Simulation summary

PBE predicts that Pb2ZrTiO6 in P4/mmm has a ΔH_f of -2.35 eV atom⁻¹.